Computed values

According to DFT (LDA), rhombohedral LaBi2TiO6 in R3, rhombohedral has a N(E) within ~0.2 eV of EF of 0.223 states/eV per atom.
According to DFT (LDA), trigonal TaSnSe4 in P-3m1, trigonal has a N(E) within ~0.2 eV of EF of 0.347 states/eV per atom.
According to DFT-PBEsol, trigonal NdAuPb in P-3m1, trigonal has a N(E) within ~0.2 eV of EF of 1.838 states/eV per atom, a spin polarisation of the electronic states near the Fermi level of 64.82 %, a largest single-site spin moment (m_max) of 3.236 Bohr magnetons and a structural energy difference relative to the P63mc form of 102.6 meV atom⁻¹.
At the DFT-PBEsol level, LiCo4PBi2 in P4/mmm (remark: doubtful) shows a N(E) within ~0.2 eV of EF of 1.115 states/eV per atom and a spin polarisation of the electronic states near the Fermi level of -15.23 %.
According to DFT-PBEsol, PdPt5Ge3 in Amm2 has a N(E) within ~0.2 eV of EF of 0.231 states/eV per atom.
At the MS2 level, tetragonal NiFe in P4mm, tetragonal (P4mm before relaxation) shows a N(E) within ~0.2 eV of EF of 0.690 states/eV per atom, a spin polarisation of the electronic states near the Fermi level of -53.71 % and a largest single-site spin moment (m_max) of 2.805 Bohr magnetons. As measured, Fe0.5Ni0.5 (alloy, Fm-3m) has an ordered moment of 2.54 μB (single crystal, for Fe, 300 K, disordered, neutron scattering).
According to vdW-DF-cx, orthorhombic Ti2TaVSi4 in Pmm2, orthorhombic (+1.5% equibiaxial strain in (001)) has a N(E) within ~0.2 eV of EF of 0.489 states/eV per atom.
According to revPBE, rock-salt HfN in Fm-3m (-2.4% biaxial strain in the (001) plane) has a N(E) within ~0.2 eV of EF of 0.305 states/eV per atom, an average Fermi velocity of 10.69 10⁵ m/s, an E(ε) − E(0) of 28.55 meV atom⁻¹ and a mean in-plane stress σ∥ (positive = tensile) of -17.14 GPa.
According to DFT (LDA), hexagonal TaNb2CN2 in P-6m2, hexagonal has a N(E) within ~0.2 eV of EF of 0.394 states/eV per atom.
According to DFT-PBE, orthorhombic ZrVSiGe in Pmm2, orthorhombic (with the lattice vectors of ZrTiSiGe) has a N(E) within ~0.2 eV of EF of 0.600 states/eV per atom.
At the DFT-r2SCAN level, hexagonal TiNbAlC in P-6m2, hexagonal shows a N(E) within ~0.2 eV of EF of 0.326 states/eV per atom.
According to LDA (VWN), hcp Mg in P63/mmc has a N(E) within ~0.2 eV of EF of 0.384 states/eV per atom and an average Fermi velocity of 10.06 10⁵ m/s.
At the DFT-PBE level, orthorhombic ordered Sn0.5Ge0.25Si0.25 in Pmm2, orthorhombic (under uniaxial strain of +1% in the [001] direction) (remark: doubtful) shows a N(E) within ~0.2 eV of EF of 0.083 states/eV per atom.
At the DFT (LDA) level, Ni3Sn4 in C2/m (-2% biaxial strain in the (100) plane) shows a N(E) within ~0.2 eV of EF of 0.372 states/eV per atom, an E(ε) − E(0) of 9.377 meV atom⁻¹ and a mean in-plane stress σ∥ (positive = tensile) of -4.473 GPa.
At the WC level, alpha-Ti in P63/mmc shows a N(E) within ~0.2 eV of EF of 1.060 states/eV per atom and an average Fermi velocity of 2.771 10⁵ m/s.
According to DFT-PBE, a 2D sheet of MnPTe3 has a N(E) within ~0.2 eV of EF of 0.718 states/eV per atom, a spin polarisation of the electronic states near the Fermi level of -45.64 % and a largest single-site spin moment (m_max) of 1.841 Bohr magnetons.
At the DFT-PBEsol level, trigonal SrCd2Si2 in P-3m1, trigonal shows a N(E) within ~0.2 eV of EF of 0.609 states/eV per atom, a polarization-averaged intraband plasma energy of 4.437 eV, a ⟨ρλ⟩ (orientational average) of 14.51 10⁻¹⁶ Ω m² and a resistivity–mean free path product in the basal plane of 13.85 10⁻¹⁶ Ω m².
At the DFT-PBEsol level, orthorhombic IrCu2Al3 in Cmmm, orthorhombic (+3.6% equibiaxial strain in (001)) shows a N(E) within ~0.2 eV of EF of 0.288 states/eV per atom, an E(ε) − E(0) of 17.76 meV atom⁻¹ and a mean in-plane stress σ∥ (positive = tensile) of 6.354 GPa.
At the WC level, a sheet of CoNiO4 (+1% uniaxial strain along a shortest lattice vector) shows a N(E) within ~0.2 eV of EF of 0.449 states/eV per atom, a spin polarisation of the electronic states near the Fermi level of -90.68 %, a largest single-site spin moment (m_max) of 0.758 Bohr magnetons, an E(ε) − E(0) of 0.953 meV atom⁻¹ and an in-plane uniaxial stress (+ tensile, − compressive) of 1.358 N/m.
At the DFT-PBE level, orthorhombic Hf2Ti3SiCN3 in Imm2, orthorhombic (4.5 GPa) shows a N(E) within ~0.2 eV of EF of 0.406 states/eV per atom.
According to DFT-r2SCAN, tetragonal Cu2TlS2 in I4/mmm, tetragonal has a N(E) within ~0.2 eV of EF of 0.567 states/eV per atom.
According to r²SCAN+rVV10, Pb2Si2CGe3 in Pm has a N(E) within ~0.2 eV of EF of 0.103 states/eV per atom.
According to rev-vdW-DF2, 1T-FeCl2 in P-3m1, trigonal (-1% equibiaxial strain in (0001)) has a N(E) within ~0.2 eV of EF of 0.768 states/eV per atom, an average Fermi velocity of 1.556 10⁵ m/s, a spin polarisation of the electronic states near the Fermi level of -100 %, a largest single-site spin moment (m_max) of 3.492 Bohr magnetons, an E(ε) − E(0) of 1.329 meV atom⁻¹ and a mean in-plane stress σ∥ (positive = tensile) of -0.926 GPa. As measured, unstrained FeCl2 (hexagonal, R-3m) has an ordered moment of 4.4 μB (for Fe, neutron diffraction).
According to DFT-PBE, tetragonal Cd2PtZn in P4/mmm, tetragonal has a N(E) within ~0.2 eV of EF of 0.361 states/eV per atom and an average Fermi velocity of 9.201 10⁵ m/s.